| Compound | System | Functional | Average interatomic distance in the bonds that stretch [Å] | Cartesian interatomic force constant along the bond [eV/Å²] |
|---|---|---|---|---|
| alpha-cristobalite SiO2 (101) surface carrying 4.9 × 10¹⁴ single silanols/cm² | band of the Si-O stretch of OH bonded to Hf and Si (one mode per cell) at the reacting site before the step O-HfCl3* + NH3 → O-HfCl2(NH2)* + HCl (earlier: HfCl4 binds at O-H and loses Cl as HCl), 1.6 nm² supercell | r2SCAN+rVV10 | 1.675 | 18.7 |